Within mBJ, W$_{V}$ in tetragonal zircon bismuth vanadate (25% W substitution) is found to have a net magnetic moment of the simulation cell (spin only) of 1 μB and a maximum atom-resolved spin moment of 0.457 μB.

Ti$_{i}^{0}$ in monoclinic Ti$_{3}$SiO$_{8}$ in #8 (36-atom supercell) was studied in PBEsol, where its net magnetic moment of the simulation cell (spin only) equals 2 μB and its maximum atom-resolved spin moment equals 0.524 μB.

Substitutional vanadium on the Te site in a sheet of Ti$_{2}$TeSe$_{6}$ (1 of 5 replaced) was studied in r2SCAN, where its net magnetic moment of the simulation cell (spin only) equals 1 μB and its maximum atom-resolved spin moment equals 1.414 μB.

Vac$_{Ge}^{0}$ in orthorhombic SnGe$_{2}$SiO$_{8}$ in #65 (24-atom supercell) was studied in rSCAN, where its net magnetic moment of the simulation cell (spin only) equals 4 μB and its maximum atom-resolved spin moment equals 0.529 μB.

Within HSE06, Va$_{Hf}^{0}$ in rhombohedral V$_{2}$Zr$_{2}$HfN$_{5}$ in #166 (40-atom supercell) (remark: doubtful) is found to have a net magnetic moment of the simulation cell (spin only) of 3.065 μB and a maximum atom-resolved spin moment of 1.951 μB.

Within BLYP, Sr substituting for K in K3B6O10Br in R3m (1 in 6) is found to have a net magnetic moment of the simulation cell (spin only) of 1 μB and a maximum atom-resolved spin moment of 0.193 μB.

Se$_{Br}$ in tetragonal actinium oxybromide in #129 (25% Se substitution) was studied in PBEsol+SOC (remark: doubtful: the moment doesn't fit the electron count, so bands are partly filled on this k-mesh), where its net magnetic moment of the simulation cell (spin only) equals 0.868 μB, its maximum atom-resolved spin moment equals 0.350 μB and its largest absolute orbital contribution to an atom's magnetic moment equals 0.034 μB.

Within r²SCAN+D3(BJ)-ATM, Vac$_{Te}^{0}$ (site 5 of 6) in monoclinic TaTe$_{3}$ in #11 (32-atom supercell) (remark: doubtful: the moment doesn't fit the electron count, so bands are partly filled on this k-mesh) is found to have a net magnetic moment of the simulation cell (spin only) of 1.176 μB and a maximum atom-resolved spin moment of 0.304 μB.

Within LDA, Se$_{As}$ (next to 2 Al and 2 B) in orthorhombic Al$_{2}$BAs$_{3}$ in #44 (1 of 27 replaced) (remark: doubtful: the moment doesn't fit the electron count, so bands are partly filled on this k-mesh) is found to have a net magnetic moment of the simulation cell (spin only) of 0.697 μB and a maximum atom-resolved spin moment of 0.408 μB.

Within SCAN+rVV10, Ge$_{S}^{0}$ (next to 1 Cr, 1 Cu and 2 Ge) in monoclinic CrCuGeS$_{4}$ in #12 (28-atom supercell) (remark: doubtful: the moment doesn't fit the electron count, so bands are partly filled on this k-mesh) is found to have a net magnetic moment of the simulation cell (spin only) of 1.221 μB and a maximum atom-resolved spin moment of 3.023 μB.

C substituting for N (site 1 of 8) in Sc2InAlN4 in Pmm2 (6.25% C) was studied in r2SCAN (remark: doubtful: the moment doesn't fit the electron count, so bands are partly filled on this k-mesh), where its net magnetic moment of the simulation cell (spin only) equals 0.875 μB and its maximum atom-resolved spin moment equals 0.242 μB.

Within PBEsol, S$_{Se}$ in MnLu$_{2}$Se$_{4}$ spinel (6.25% S substitution) is found to have a net magnetic moment of the simulation cell (spin only) of 20 μB and a maximum atom-resolved spin moment of 4.246 μB.

Within rVV10, V substituting for S in beta-GaS in P63/mmc (1 in 16) (remark: doubtful: the moment doesn't fit the electron count, so bands are partly filled on this k-mesh) is found to have a net magnetic moment of the simulation cell (spin only) of 3.875 μB and a maximum atom-resolved spin moment of 2.875 μB.

F$_{i}^{0}$ in triclinic copper(II) hexafluorosilicate in #2 (32-atom supercell) was studied in r²SCAN+D4, where its net magnetic moment of the simulation cell (spin only) equals 5 μB and its maximum atom-resolved spin moment equals 1.066 μB.

Mn$_{Zn}$ in zincblende zinc selenide (1 of 16 replaced) was studied in PBEsol, where its net magnetic moment of the simulation cell (spin only) equals 5 μB and its maximum atom-resolved spin moment equals 4.181 μB.

Within LDA, substitutional vanadium on the As site (3-fold site) in monoclinic arsenic triselenide in #12 (1 of 12 replaced) is found to have a net magnetic moment of the simulation cell (spin only) of 2 μB and a maximum atom-resolved spin moment of 1.724 μB.

Ge$_{Al}$ in monoclinic TaAlCaO$_{5}$ in #15 (1 of 4 replaced) was studied in PBEsol (remark: doubtful: the cells may be in different spin or electronic states, so their differences needn't come from the stated change), where its net magnetic moment of the simulation cell (spin only) equals 0.461 μB and its maximum atom-resolved spin moment equals 0.086 μB.

H$_{i}^{0}$ in rhombohedral MgK$_{2}$C$_{2}$O$_{6}$ in #166 (33-atom supercell) was studied in r2SCAN, where its net magnetic moment of the simulation cell (spin only) equals 1 μB and its maximum atom-resolved spin moment equals 0.358 μB.

Cr$_{Cu}$ (site 2 of 3) in gamma-copper molybdate (1 of 6 replaced) was studied in PBEsol (remark: doubtful: the cell isn't fully relaxed), where its net magnetic moment of the simulation cell (spin only) equals 5 μB and its maximum atom-resolved spin moment equals 2.210 μB.

A neutral Ga vacancy (site 2 of 2) in NaAgGa2S4 in I-4 (32-atom cell) was studied in optPBE-vdW, where its net magnetic moment of the simulation cell (spin only) equals 3 μB and its maximum atom-resolved spin moment equals 0.216 μB.

Within r2SCAN, Cr$_{Ti}$ in rhombohedral barium titanate (7.14% Cr substitution) is found to have a net magnetic moment of the simulation cell (spin only) of 2 μB and a maximum atom-resolved spin moment of 1.794 μB.

Within AM05, a neutral Tl-on-Ba antisite in Ba2TlPCl2 in P-6m2 (24-atom cell) is found to have a net magnetic moment of the simulation cell (spin only) of 0.997 μB and a maximum atom-resolved spin moment of 0.234 μB.

Au$_{Ge}$ in tetragonal germanium disulfide in #137 (1 of 8 replaced) was studied in PBEsol+D3(BJ) (remark: doubtful: it relaxed to a cell whose proportions differ from the given one's by over 8%), where its net magnetic moment of the simulation cell (spin only) equals 0.880 μB and its maximum atom-resolved spin moment equals 0.065 μB.

Within optPBE-vdW, Pt substituting for Sc in zircon-type ScVO4 in I41/amd (1 in 6) is found to have a net magnetic moment of the simulation cell (spin only) of 1.002 μB and a maximum atom-resolved spin moment of 0.586 μB.

Al$_{Sn}$ in rhombohedral SnSrF$_{6}$ in #148 (1 of 4 replaced) was studied in r2SCAN, where its net magnetic moment of the simulation cell (spin only) equals 1 μB and its maximum atom-resolved spin moment equals 0.162 μB.

A neutral Ti vacancy in HfTiO4 in Pnc2 (24-atom cell) was studied in PBEsol, where its net magnetic moment of the simulation cell (spin only) equals 4 μB and its maximum atom-resolved spin moment equals 0.571 μB.

Hg$_{In}$ in cubic InRuBa$_{2}$O$_{6}$ in #225 (1 of 4 replaced) was studied in LDA (remark: not the ground state; doubtful), where its net magnetic moment of the simulation cell (spin only) equals 5 μB and its maximum atom-resolved spin moment equals 1.724 μB.

Within r2SCAN, F$_{O}$ (site 2 of 4) in monoclinic TiCaGe$_{2}$O$_{7}$ in #5 (1 of 21 replaced) is found to have a net magnetic moment of the simulation cell (spin only) of 1 μB and a maximum atom-resolved spin moment of 0.443 μB.

Within LDA, Mn$_{i}^{0}$ in orthorhombic Mn$_{3}$Cs$_{2}$Se$_{4}$ in #72 (36-atom supercell) (remark: not the ground state) is found to have a net magnetic moment of the simulation cell (spin only) of 63 μB and a maximum atom-resolved spin moment of 4.716 μB.

Bi$_{Pb}$ in cubic IrPbNaH$_{6}$ in #216 (1 of 4 replaced) was studied in HSE06 (remark: doubtful), where its net magnetic moment of the simulation cell (spin only) equals 0.250 μB and its maximum atom-resolved spin moment equals 0.059 μB.

H$_{O}$ (site 2 of 2) in tetragonal V$_{2}$BiYO$_{8}$ in #119 (4.17% H substitution) was studied in PBEsol, where its net magnetic moment of the simulation cell (spin only) equals 1 μB.

Within r2SCAN, H$_{O}$ (site 1 of 2) in hexagonal silica in #182 (1 of 24 replaced) is found to have a net magnetic moment of the simulation cell (spin only) of 1 μB and a maximum atom-resolved spin moment of 0.205 μB.